Calculated properties

We ran SG4 on Se3 Sn1 Sr1 [No. 5] and found that its calculated energy band gap is 0.00 eV. When a (110)-oriented surface of Hf2 Ni1 Zr1 [No. 123] (6.7 Å film) is calculated with mBEEF (remark: doubtful: it includes the strain energy of another functional's geometry), the surface energy σ is 1.69 J/m^2. We ran PET-OMAD-S (machine-learned potential) on Hf1 Si4 Zr1 [No. 2] and found that its isotropic shear modulus μ (Hill approximation) is 92.77 GPa, its E_Hill is 224.8 GPa, its maximum zone-centre vibrational frequency of the computational cell is 437.7 1/cm, its mixing enthalpy with respect to Cmcm HfSi₂ and Cmcm ZrSi₂ is 0.761 meV per atom, its Poisson's ratio νH in the Hill approximation is 0.212 and its longitudinal acoustic velocity (polycrystalline average) is 6.216 km s⁻¹. When a (110)-oriented surface of Ag1 Rh1 Sr4 [No. 15] (14.3 Å film) is calculated with GGA-PBEsol, the surface energy σ is 0.47 J/m^2. When a (100)-oriented surface of Na2 P1 S4 Tl1 [No. 121] (14.1 Å film) is calculated with GGA-PBEsol, the electron affinity χ is 3.29 eV. We ran GGA-PBEsol on a P substitutional on Sb in Sb1 Sr1 Y1 [No. 139] (25% P) and found that its average DOS within approximately ±0.4 eV of the Fermi level is 1.027 states/eV per atom. We ran r2SCAN+SOC on a (110)-oriented surface of H6 Ir1 K2 Na1 [No. 225] (11.3 Å film) and found that its ionization energy is 3.92 eV. We ran r²SCAN on a neutral Hf monovacancy (11-fold site) in Ge1 Hf2 [No. 189] (27-atom cell) and found that its average outward displacement of the defect's nearest neighbors is -0.023 angstrom and its displacement d_max of the most displaced host atom is 0.149 angstrom. When Nb1 Ni3 [No. 194] is calculated with PET-OMat-S (machine-learned potential) (remark: without LO-TO splitting), the highest Γ-point phonon frequency is 262 1/cm. We ran HSE on Br4 Cl2 H2 K7 Rb1 [No. 8] and found that its density is 2.334 g cm⁻³, its avg. NN distance rNN is 3.130 angstrom, its a-axis length is 15.72 angstrom, its unit cell dimension b is 9.128 angstrom, its lattice constant c is 9.141 angstrom and its lattice parameter β (conventional cell) is 125.3 deg. We ran GGA-PBEsol on the (001) surface of GdVO3 [Pnma] (7.9 Å film) (remark: not the ground state) and found that its magnetic moment is 1.78 μB per atom. When a N substitutional on P in H10 Mg1 O10 P2 [No. 2] (1 in 4) is calculated with HSE06+D3, the calculated largest energy gap near the Fermi level is 7.057 eV and the calculated energy of the lowest unoccupied state relative to the highest occupied state is 7.057 eV.